1. NiAl (space group Pm-3m), H-O pair (interstitial H and O off-centre on a vacant Ni site), CsCl type structure, 108-site supercell, 2.47 Å apart, sharing 2 host neighbours, H beside 2 Ni and 2 Al, O beside 4 Al and 1 Ni: DFT-r2SCAN O off-site displacement 1.18 angstrom